First-principles data

Within r2SCAN+rVV10, BrClPu [P3m1] is found to have a net magnetisation M of the isolated layer of 6 μB per formula unit, a geometric thickness of one layer (without vdW radii) of 3.67 Å, a layer strain upon isolation from the bulk of 0.0 %, a repeat distance per layer in the bulk of 6.66 Å and a minimum interlayer atom–atom distance of 3.73 Å. Within r2SCAN+rVV10, SnIrSe4 [C2/m] is found to have a net magnetisation M of the isolated layer of 0.63 μB per formula unit, a geometric thickness of one layer (without vdW radii) of 3.04 Å, a repeat distance per layer in the bulk of 5.64 Å and a minimum interlayer atom–atom distance of 3.55 Å. IrPt2Se6 [C2/m] was studied in r2SCAN+rVV10, where its net magnetisation M of the isolated layer equals 0.93 μB per formula unit, its geometric thickness of one layer (without vdW radii) equals 2.71 Å, its repeat distance per layer in the bulk equals 5.53 Å and its minimum interlayer atom–atom distance equals 3.54 Å. Within r2SCAN+rVV10, I2Pu [P63mc] is found to have a net magnetisation M of the isolated layer of 6 μB per formula unit, a geometric thickness of one layer (without vdW radii) of 3.98 Å, a layer strain upon isolation from the bulk of 0.2 %, a repeat distance per layer in the bulk of 7.38 Å and a minimum interlayer atom–atom distance of 4.20 Å. Within r2SCAN+rVV10, Ba6CuPt2 [C2/m] is found to have a net magnetisation M of the isolated layer of 0.64 μB per formula unit, a geometric thickness of one layer (without vdW radii) of 3.35 Å, a repeat distance per layer in the bulk of 7.41 Å and a minimum interlayer atom–atom distance of 4.65 Å. BaGaPtSr [R3m] was studied in r2SCAN+rVV10, where its net magnetisation M of the isolated layer equals 0.51 μB per formula unit, its geometric thickness of one layer (without vdW radii) equals 3.96 Å, its layer strain upon isolation from the bulk equals 1.2 %, its repeat distance per layer in the bulk equals 8.36 Å and its minimum interlayer atom–atom distance equals 4.92 Å. FeO8Os2 [P-3] was studied in r2SCAN+rVV10, where its net magnetisation M of the isolated layer equals 2 μB per formula unit, its geometric thickness of one layer (without vdW radii) equals 7.08 Å, its layer strain upon isolation from the bulk equals -1.1 %, its repeat distance per layer in the bulk equals 6.99 Å and its minimum interlayer atom–atom distance equals 2.97 Å. Within r2SCAN+rVV10, NbSe8Zr3 [R-3m] is found to have a net magnetisation M of the isolated layer of 0.99 μB per formula unit, a geometric thickness of one layer (without vdW radii) of 3.20 Å, a layer strain upon isolation from the bulk of 0.0 %, a repeat distance per layer in the bulk of 6.34 Å and a minimum interlayer atom–atom distance of 3.79 Å.